First-principles data

* MnV₃Se₈ (R3̄m): r2SCAN+rVV10 (remark: not the ground state) N(E) within ~0.4 eV of EF 0.424 states/eV per atom, spin polarisation of the electronic states near the Fermi level 73.36 %, maximum spin magnetic moment on a single atom 3.369 Bohr magnetons
* Ba2SrSn2O7 (I4/mmm), at 5 GPa: r2SCAN meta-GGA (remark: doubtful) reciprocal of the direction-averaged inverse hole effective mass 2.933 mₑ
* LiMgPdSn-type GaCoFeMn, +1.5% biaxial strain in the (001) plane: MACE-MPA-0 (machine-learned potential) volume 12 Å³/atom
* C5H8F4N2O (C2/c), at 0.5 GPa: HSE06+BSE lowest direct exciton binding energy 3.135 eV, real part of the complex refractive index at 589 nm with excitonic effects 1.631
* NiHf₂Si₂ (C2/m), +2.4% biaxial strain in the (001) plane, other dimensions held: HSE12s N(E) within ~0.2 eV of EF 0.387 states/eV per atom, E_strain 20.94 meV/atom, mean in-plane normal stress in the tension-positive convention 8.630 GPa
* Ga₄PAsBiSb (Pm): PET-MAD-S 1.6 (machine-learned potential) compression modulus 54 GPa
* V₂Zn₃O₈ (C2/m): mBJ reciprocal of the direction-averaged inverse hole effective mass 2.574 mₑ
* CO₂-III: DFT-LDA (remark: doubtful: it includes the strain energy of another functional's geometry) formation enthalpy -1.4 eV atom⁻¹
* CuRuCaSi₂ (F222), I-4m2 order: HSE06 hybrid DFT calculated bandgap 0.0 eV
* Heusler AlPt₂Sc: DFT (PBEsol) formation enthalpy -1.1 eV atom⁻¹
* Nb₃TaAs₂P₂ (C2), +3% biaxial strain in the (001) plane: PET-OMat-S (machine-learned potential) E_strain 33.96 meV/atom, mean in-plane normal stress in the tension-positive convention 10.00 GPa
* Mn₂VTiS₈ (P1̄): HSE06 hybrid DFT N(E) within ~0.4 eV of EF 0.089 states/eV per atom, spin polarisation of the electronic states near the Fermi level 85.77 %, maximum spin magnetic moment on a single atom 3.398 Bohr magnetons
* Si₂BiO₃ (Cmcm): TPSS (remark: doubtful: it includes the strain energy of another functional's geometry) formation enthalpy -1.0 eV atom⁻¹
* Sc2V3Rh (R-3m): HSE06 hybrid DFT (remark: without LO-TO splitting) highest Γ-point phonon frequency 276 cm-1
* Rh₂I₅Br (Cm): rVV10 reciprocal of the direction-averaged inverse hole effective mass 1.638 mₑ
* Nb₃HfN₄ (C2/m): MS2 N(E) within ~0.2 eV of EF 0.346 states/eV per atom
* Au3Ni5 (I-4m2), spins ferromagnetic: r2SCAN meta-GGA N(E) within ~0.4 eV of EF 1.124 states/eV per atom, spin polarisation of the electronic states near the Fermi level -71.02 %, maximum spin magnetic moment on a single atom 0.709 Bohr magnetons
* BaS (P6₃/mmc): HSE06 hybrid DFT calculated density 4.352 g/cm^3, average nearest-neighbor distance ⟨dNN⟩ 3.189 Å, length of lattice vector a 4.395 Å, unit-cell parameter c 7.728 Å, average S-site bond length (6 nearest neighbors) 3.189 Å [expt.: BaS (Fm-3m): density = 4.36 g/cm³]
* Mo₅VSi₂ (P4̄m2): MACE-MPA-0 (machine-learned potential) C44 107.3 GPa, Poisson's ratio (Hill) 0.302, vL (polycrystal) 7.114 km s⁻¹, transverse sound velocity vt of the polycrystalline aggregate 3.790 km s⁻¹, Debye temperature from elastic wave velocities 515.5 K
* ZrBaAs₂ (P6₃/mmc): vdW-DF2 formation enthalpy -1.1 eV atom⁻¹
* NiFe₂ (Immm), +1% biaxial strain in the (010) plane: MACE-MPA-0 (machine-learned potential) volume 12 Å³/atom
* SnSrF₆ (R3̄m): r2SCAN meta-GGA frequency of the lowest Γ-point optical mode (negative values denote imaginary frequencies) -67.91 cm-1
* AlInSe3 (R3m): PET-OMat-S+D3(BJ) (machine-learned potential) formation enthalpy -0.6 eV atom⁻¹
* Rb2NbBr4I2 (I4/mmm): r2SCAN meta-GGA volume 36 Å³/atom
* BiInAgCo (Pmn2₁), -1.5% uniaxial strain along [100]: PBEsol+DMFT maximum long-time d-shell magnetic moment in the paramagnetic phase 0.358 Bohr magnetons, largest instantaneous d-electron local moment 1.411 Bohr magnetons, quasiparticle mass enhancement 1.554
* HfWS₄ (P6̄m2): DFT-LDA formation enthalpy -1.2 eV atom⁻¹
* hexagonal MnRb₂F₆, spins ferromagnetic: mTASK maximum spin magnetic moment on a single atom 3.035 Bohr magnetons
* CuPbAsS₄ (I4̄), I-4 order with 100% unlike pairs: r2SCAN meta-GGA length of lattice vector a 6.463 Å, unit-cell parameter c 8.448 Å, calculated density 4.461 g/cm^3, average nearest-neighbor distance ⟨dNN⟩ 2.313 Å
* VRb₃Te₄ (I4̄3m): DFT (PBEsol) me* 0.81 mₑ
* InN (P4₂/mnm): r2SCAN meta-GGA calculated density 6.540 g/cm^3, average nearest-neighbor distance ⟨dNN⟩ 2.135 Å, length of lattice vector a 6.069 Å, unit-cell parameter c 3.552 Å, average In-site bond length (4 nearest neighbors) 2.166 Å [expt.: InN (wurtzite, P63mc): density = 6810 kg/m³ (300 K)]
* Mn₄Pt₃Co (C2/m): DFT (PBEsol) (remark: not the ground state) formation enthalpy 0.0 eV atom⁻¹
* C40 CrSi₂, +2% uniaxial strain along [11-20]: HSE06 hybrid DFT calculated bandgap 1.4 eV [expt.: unstrained CrSi2 (P6222): band gap = 0.3 eV (approximate)]